1. NiCu2Si [I-4m2]: GGA-PBEsol electronic density of states near the Fermi level (within about 0.4 eV) 0.425 states/eV per atom